Relaxed structures from a DFT study of one Ca atom on free-standing monolayer 1H-MoSe2 with O in place of one Se of the upper face

They can include metastable forms and reference structures, such as a clean host or a free molecule. Learned potentials proposed many of the starting structures, and made any amorphous part.

A slab (CaMo27OSe53), relaxed in r2SCAN+rVV10:
82
Lattice="14.8664 8.5831 0 -14.8664 8.5831 0 0 0 17" pbc="T T F"
Se 0.002 0.002 6.155
Se -4.966 2.869 6.43
Se -1.668 2.879 6.373
Se 1.671 2.885 6.351
Se 4.968 2.869 6.406
Se -9.898 5.714 6.41
Se -6.602 5.721 6.437
Se -3.307 5.715 6.439
Se -0.001 5.739 6.409
Se 3.307 5.73 6.421
Se 6.601 5.728 6.428
Se 9.892 5.712 6.408
Se -11.534 8.589 6.351
Se -8.252 8.583 6.422
Se -4.953 8.576 6.441
Se -1.654 8.582 6.439
Se 1.653 8.59 6.437
Se 4.95 8.59 6.441
Se 8.25 8.592 6.432
Se 11.534 8.589 6.382
Se -6.606 11.437 6.428
Se -3.302 11.432 6.431
Se 0.002 11.432 6.43
Se 3.296 11.447 6.44
Se 6.604 11.444 6.44
Se -1.662 14.278 6.382
Se 1.659 14.283 6.374
Mo -1.589 0.928 7.936
Mo 1.62 0.936 7.922
Mo 0.007 15.327 7.935
Mo 0.01 3.8 8.026
Mo -11.572 6.694 8.027
Mo 11.557 6.673 8.034
Mo -6.609 3.816 8.095
Mo -3.3 3.794 8.083
Mo 3.303 3.802 8.055
Mo 6.605 3.814 8.076
Mo -8.265 6.677 8.079
Mo -4.952 6.669 8.097
Mo -1.648 6.668 8.085
Mo 1.649 6.671 8.079
Mo 4.95 6.674 8.088
Mo 8.26 6.677 8.079
Mo -9.923 9.544 8.055
Mo -6.612 9.534 8.088
Mo -3.304 9.535 8.096
Mo -0.001 9.536 8.094
Mo 3.299 9.544 8.098
Mo 6.605 9.539 8.097
Mo 9.905 9.551 8.078
Mo -4.955 12.399 8.079
Mo -1.643 12.385 8.077
Mo 1.635 12.413 8.083
Mo 4.95 12.407 8.086
O 0.032 0.019 8.924
Se -1.589 2.775 9.686
Se 1.625 2.783 9.663
Se -4.953 2.862 9.741
Se 4.945 2.856 9.718
Se -9.94 5.747 9.716
Se -6.618 5.727 9.745
Se -3.292 5.701 9.741
Se 0.006 5.686 9.715
Se 3.295 5.699 9.728
Se 6.607 5.72 9.735
Se 9.923 5.73 9.717
Se -11.645 8.601 9.664
Se -8.285 8.589 9.728
Se -4.961 8.581 9.748
Se -1.651 8.572 9.747
Se 1.65 8.572 9.745
Se 4.95 8.581 9.749
Se 8.264 8.583 9.739
Se 11.625 8.586 9.685
Se -6.61 11.446 9.735
Se -3.302 11.449 9.738
Se 0.001 11.447 9.741
Se 3.29 11.466 9.742
Se 6.598 11.452 9.747
Se -1.62 14.356 9.684
Se 1.607 14.405 9.686
Ca -0.639 16.79 10.845

A slab (CaMo27OSe53), relaxed in r2SCAN+rVV10:
82
Lattice="14.8664 8.5831 0 -14.8664 8.5831 0 0 0 17" pbc="T T F"
Se 0 0.023 6.09
Se -4.97 2.878 6.345
Se -1.674 2.879 6.291
Se 1.669 2.883 6.278
Se 4.965 2.878 6.331
Se -9.917 5.73 6.341
Se -3.315 5.726 6.348
Se -0.002 5.743 6.325
Se 3.31 5.737 6.342
Se 9.907 5.733 6.335
Se -11.553 8.604 6.287
Se -8.263 8.594 6.347
Se -1.659 8.586 6.35
Se 11.552 8.606 6.303
Se -3.305 11.44 6.34
Se 0.005 11.429 6.333
Se -1.654 14.292 6.308
Se 1.641 14.297 6.311
Se -6.617 5.73 6.357
Se 6.61 5.738 6.351
Se -4.964 8.586 6.355
Se 1.657 8.591 6.352
Se 4.956 8.599 6.361
Se 8.26 8.603 6.356
Se -6.607 11.453 6.35
Se 3.292 11.453 6.358
Se 6.599 11.455 6.363
Mo -1.573 0.931 7.871
Mo 1.589 0.939 7.865
Mo 0.003 3.804 7.947
Mo -0.005 15.384 7.868
Mo -6.612 3.825 8.015
Mo -3.302 3.805 7.991
Mo 3.297 3.81 7.977
Mo 6.605 3.826 8.002
Mo -11.588 6.716 7.966
Mo -8.276 6.688 8.005
Mo -4.96 6.679 8.013
Mo -1.656 6.672 7.997
Mo 1.65 6.674 7.996
Mo 4.955 6.684 8.01
Mo 8.268 6.688 8.004
Mo 11.574 6.704 7.967
Mo -6.616 9.546 8.008
Mo -3.31 9.541 8.007
Mo -0.002 9.538 8.005
Mo 3.301 9.549 8.017
Mo 6.609 9.549 8.018
Mo -9.936 9.555 7.982
Mo 9.931 9.561 7.991
Mo -4.947 12.41 7.999
Mo -1.632 12.378 7.977
Mo 1.62 12.404 7.995
Mo 4.94 12.413 8.011
O 0.022 0.048 8.915
Se -1.598 2.789 9.606
Se 1.613 2.794 9.595
Se 4.94 2.869 9.647
Se -0.001 5.694 9.633
Se 9.935 5.745 9.643
Se -9.95 5.756 9.646
Se -11.668 8.614 9.611
Se 11.681 8.592 9.647
Se -1.618 14.365 9.616
Se 1.586 14.417 9.625
Se -4.946 2.87 9.663
Se -6.622 5.736 9.667
Se -3.298 5.707 9.656
Se 3.294 5.708 9.65
Se 6.613 5.733 9.662
Se -8.29 8.601 9.654
Se -4.963 8.591 9.666
Se -1.657 8.576 9.658
Se 1.648 8.576 9.662
Se 4.954 8.591 9.672
Se 8.284 8.598 9.66
Se -0.005 11.444 9.664
Se -6.605 11.459 9.657
Se -3.293 11.458 9.652
Se 3.279 11.471 9.664
Se 6.596 11.46 9.67
Ca -0.397 16.662 10.91

A slab (CaMo27OSe53), relaxed in r2SCAN+rVV10:
82
Lattice="14.8664 8.5831 0 -14.8664 8.5831 0 0 0 17" pbc="T T F"
Se -0.013 0.007 6.091
Se -4.972 2.883 6.346
Se -1.671 2.878 6.305
Se 1.667 2.888 6.31
Se 4.976 2.882 6.334
Se -9.913 5.741 6.341
Se -0.005 5.738 6.337
Se 3.312 5.742 6.342
Se 9.898 5.733 6.326
Se -11.554 8.615 6.311
Se 8.256 8.61 6.349
Se 11.542 8.613 6.293
Se -0.004 11.445 6.332
Se -3.307 11.45 6.342
Se 3.299 11.46 6.347
Se -1.656 14.298 6.278
Se 1.645 14.304 6.286
Se -6.614 5.742 6.364
Se -3.315 5.73 6.357
Se 6.607 5.745 6.351
Se -8.267 8.607 6.358
Se -4.962 8.594 6.362
Se -1.658 8.591 6.352
Se 1.65 8.596 6.351
Se 4.955 8.606 6.356
Se -6.606 11.454 6.353
Se 6.602 11.466 6.358
Mo -1.586 0.915 7.872
Mo 1.549 0.914 7.869
Mo 11.581 6.696 7.948
Mo -0.011 15.338 7.864
Mo -6.612 3.832 8.015
Mo -3.31 3.804 7.992
Mo -0.012 3.81 7.969
Mo 3.335 3.824 7.979
Mo 6.611 3.835 8.007
Mo -8.274 6.7 8.012
Mo -4.959 6.687 8.019
Mo -1.652 6.68 8.006
Mo 1.651 6.681 8
Mo 4.955 6.697 8.008
Mo 8.266 6.7 7.998
Mo -9.927 9.578 7.997
Mo -6.614 9.552 8.017
Mo -3.305 9.552 8.011
Mo -0.005 9.552 8.002
Mo 3.297 9.557 8.009
Mo 6.608 9.558 8.013
Mo 9.926 9.559 7.992
Mo -4.949 12.418 7.997
Mo -1.645 12.425 7.978
Mo 1.63 12.429 7.982
Mo 4.942 12.424 8.005
Mo 3.264 15.278 7.966
O -0.023 17.14 8.915
Se -1.596 2.774 9.648
Se 1.622 2.818 9.618
Se -0.001 5.709 9.644
Se -9.954 5.757 9.646
Se 9.941 5.755 9.634
Se -11.686 8.601 9.626
Se 11.658 8.591 9.608
Se -0.008 11.472 9.647
Se -1.606 14.392 9.596
Se 1.579 14.398 9.611
Se -4.953 2.867 9.664
Se 4.959 2.883 9.665
Se -6.621 5.742 9.671
Se -3.299 5.712 9.661
Se 3.303 5.723 9.653
Se 6.617 5.748 9.659
Se -8.289 8.609 9.665
Se -4.957 8.599 9.673
Se -1.652 8.591 9.662
Se 1.646 8.592 9.658
Se 4.951 8.604 9.667
Se 8.281 8.604 9.657
Se -6.597 11.469 9.662
Se -3.29 11.479 9.651
Se 3.279 11.48 9.654
Se 6.593 11.468 9.668
Ca 0.229 0.616 10.909

A slab (CaMo27OSe53), relaxed in r2SCAN+rVV10:
82
Lattice="14.8664 8.5831 0 -14.8664 8.5831 0 0 0 17" pbc="T T F"
Ca -1.836 1.059 5.738
Se -14.768 8.525 7.553
Se -5.011 2.893 7.89
Se -1.688 2.907 7.874
Se 1.689 2.858 7.856
Se 4.974 2.871 7.922
Se -9.901 5.716 7.913
Se -6.62 5.743 7.939
Se 0.005 5.737 7.909
Se 3.307 5.726 7.933
Se 6.603 5.727 7.944
Se -3.325 5.757 7.912
Se -11.519 8.59 7.862
Se -8.25 8.593 7.934
Se -4.962 8.599 7.948
Se -1.659 8.583 7.944
Se 1.648 8.58 7.944
Se 4.939 8.58 7.947
Se 8.218 8.583 7.912
Se 11.504 8.59 7.874
Se -6.607 11.448 7.944
Se -3.305 11.438 7.934
Se 0 11.422 7.922
Se 3.299 11.431 7.933
Se 6.582 11.443 7.939
Se -4.967 14.292 7.909
Se -1.631 14.274 7.856
Se 1.668 14.263 7.862
Mo -1.474 0.85 9.386
Mo -13.281 9.468 9.433
Mo 0.026 15.35 9.432
Mo -3.369 3.84 9.549
Mo 0.023 3.788 9.518
Mo -11.581 6.686 9.527
Mo 9.857 9.581 9.549
Mo -3.27 15.252 9.518
Mo -6.631 3.828 9.588
Mo 3.301 3.795 9.566
Mo 6.608 3.82 9.598
Mo -8.275 6.689 9.588
Mo -4.957 6.689 9.597
Mo -1.657 6.658 9.582
Mo 1.647 6.663 9.589
Mo 4.949 6.673 9.602
Mo 8.271 6.689 9.582
Mo -9.921 9.544 9.57
Mo -6.613 9.546 9.606
Mo -3.305 9.543 9.603
Mo -0.005 9.533 9.598
Mo 3.293 9.536 9.605
Mo 6.594 9.531 9.597
Mo -4.948 12.407 9.589
Mo -1.636 12.409 9.566
Mo 1.64 12.402 9.569
Mo 4.936 12.404 9.588
O -14.822 8.557 10.427
Se -1.638 2.74 11.103
Se 11.674 8.631 11.103
Se 1.61 2.753 11.161
Se -4.964 2.865 11.23
Se 4.939 2.854 11.239
Se -9.954 5.746 11.224
Se -6.624 5.734 11.247
Se -3.306 5.702 11.243
Se -0.005 5.658 11.218
Se 3.289 5.69 11.244
Se 6.62 5.731 11.249
Se 9.963 5.757 11.218
Se -11.659 8.594 11.171
Se -8.289 8.592 11.249
Se -1.654 8.567 11.25
Se 8.275 8.594 11.243
Se -3.283 11.472 11.245
Se -0.003 11.461 11.239
Se 3.28 11.464 11.249
Se 6.588 11.452 11.247
Se -1.58 14.395 11.161
Se 1.593 14.382 11.171
Se -4.958 8.591 11.262
Se 1.641 8.568 11.256
Se 4.947 8.581 11.262
Se -6.601 11.461 11.257

A slab (CaMo27OSe53), relaxed in r2SCAN+rVV10:
82
Lattice="14.8664 8.5831 0 -14.8664 8.5831 0 0 0 17" pbc="T T F"
Ca -1.891 16.047 5.742
Se 0.035 0.026 7.572
Se -4.984 2.885 7.919
Se -1.662 2.885 7.852
Se 1.683 2.871 7.874
Se 4.968 2.871 7.921
Se -9.906 5.723 7.917
Se -6.615 5.728 7.944
Se -3.31 5.724 7.932
Se 0.004 5.735 7.913
Se 3.308 5.726 7.932
Se 6.599 5.726 7.935
Se 9.885 5.706 7.883
Se -11.542 8.606 7.876
Se -8.26 8.585 7.936
Se -4.964 8.572 7.948
Se -1.656 8.57 7.941
Se 1.658 8.576 7.942
Se 4.946 8.586 7.948
Se 8.228 8.593 7.921
Se 11.521 8.638 7.865
Se -6.611 11.433 7.936
Se -3.313 11.409 7.915
Se 0.006 11.403 7.914
Se 3.3 11.44 7.936
Se 6.595 11.45 7.943
Se -1.629 14.241 7.881
Se 1.659 14.29 7.867
Mo -1.547 0.915 9.414
Mo 0.016 15.39 9.428
Mo 1.577 0.914 9.464
Mo 0.002 3.791 9.525
Mo -11.584 6.698 9.532
Mo 11.563 6.69 9.496
Mo -6.615 3.821 9.596
Mo -3.294 3.792 9.56
Mo 3.305 3.804 9.569
Mo 6.608 3.817 9.589
Mo -8.274 6.68 9.593
Mo -4.957 6.665 9.602
Mo -1.65 6.658 9.587
Mo 1.652 6.663 9.59
Mo 4.952 6.674 9.599
Mo 8.267 6.684 9.571
Mo -9.928 9.548 9.572
Mo -6.615 9.534 9.599
Mo -3.307 9.53 9.596
Mo 0.001 9.525 9.593
Mo 3.297 9.541 9.602
Mo 6.603 9.541 9.598
Mo 9.896 9.551 9.564
Mo -4.942 12.393 9.57
Mo -1.647 12.358 9.561
Mo 1.625 12.404 9.564
Mo 4.942 12.411 9.59
O 0.008 0.019 10.417
Se 11.669 8.596 11.138
Se -1.593 14.381 11.131
Se -1.606 2.754 11.159
Se 1.618 2.776 11.176
Se -4.943 2.853 11.232
Se 4.944 2.859 11.238
Se -3.292 5.684 11.24
Se 0 5.671 11.224
Se 3.296 5.696 11.247
Se 6.623 5.728 11.242
Se 9.956 5.747 11.198
Se -9.96 5.75 11.228
Se -11.66 8.601 11.182
Se -8.29 8.59 11.247
Se -1.652 8.565 11.249
Se 8.279 8.585 11.238
Se -6.596 11.454 11.241
Se -3.293 11.455 11.24
Se -0.006 11.452 11.237
Se 3.275 11.472 11.241
Se 1.576 14.396 11.162
Se -6.622 5.724 11.256
Se -4.96 8.577 11.257
Se 1.649 8.57 11.254
Se 4.951 8.585 11.258
Se 6.594 11.454 11.252

A slab (CaMo27OSe53), relaxed in r2SCAN+rVV10:
82
Lattice="14.8664 8.5831 0 -14.8664 8.5831 0 0 0 17" pbc="T T F"
Ca 0.026 2.188 5.744
Se -0.006 17.117 7.572
Se 11.536 8.575 7.85
Se -1.721 2.865 7.863
Se 1.72 2.868 7.882
Se -6.619 5.724 7.941
Se -3.328 5.738 7.919
Se 0.001 5.745 7.881
Se 3.329 5.743 7.914
Se 6.616 5.727 7.938
Se -11.547 8.58 7.866
Se -8.258 8.583 7.933
Se -4.963 8.584 7.946
Se -1.66 8.582 7.933
Se 1.659 8.587 7.934
Se 4.961 8.591 7.946
Se 8.253 8.583 7.929
Se -6.598 11.437 7.94
Se -3.306 11.432 7.93
Se -0.003 11.423 7.919
Se 3.302 11.439 7.934
Se 6.598 11.443 7.941
Se -9.872 11.454 7.911
Se 9.875 11.451 7.917
Se -4.965 14.29 7.91
Se -1.646 14.267 7.871
Se 1.641 14.271 7.873
Se 4.956 14.295 7.915
Mo -13.322 9.453 9.428
Mo 13.299 9.461 9.412
Mo -0.013 3.8 9.494
Mo -3.282 15.262 9.522
Mo -0.005 15.337 9.461
Mo 3.271 15.26 9.53
Mo -3.324 3.814 9.563
Mo 3.342 3.826 9.56
Mo -8.278 6.676 9.588
Mo -4.962 6.672 9.596
Mo -1.655 6.659 9.569
Mo 1.662 6.66 9.569
Mo 4.959 6.678 9.594
Mo 8.274 6.678 9.584
Mo -6.615 9.534 9.6
Mo -3.304 9.535 9.597
Mo -0.003 9.529 9.586
Mo 3.302 9.54 9.597
Mo 6.615 9.539 9.6
Mo 9.934 9.534 9.557
Mo -9.928 9.553 9.562
Mo -8.249 12.398 9.591
Mo -4.945 12.399 9.587
Mo -1.643 12.396 9.567
Mo 1.633 12.402 9.57
Mo 4.944 12.404 9.591
Mo 8.249 12.397 9.593
O -0.015 17.144 10.414
Se -1.61 2.756 11.137
Se 1.616 2.768 11.13
Se 4.946 2.857 11.235
Se -6.623 5.723 11.25
Se -3.295 5.699 11.236
Se 0.001 5.663 11.197
Se 3.299 5.703 11.238
Se 6.623 5.727 11.247
Se -11.678 8.598 11.16
Se -8.298 8.588 11.24
Se -1.649 8.56 11.24
Se 1.648 8.563 11.239
Se 8.297 8.587 11.238
Se 11.678 8.591 11.156
Se -0.005 11.449 11.235
Se 9.923 11.432 11.23
Se -3.286 11.458 11.244
Se 3.281 11.462 11.245
Se -4.912 14.325 11.22
Se 4.906 14.328 11.226
Se -1.596 14.372 11.174
Se 1.586 14.376 11.18
Se -4.96 8.58 11.256
Se 4.958 8.585 11.255
Se -6.598 11.448 11.251
Se 6.598 11.451 11.254
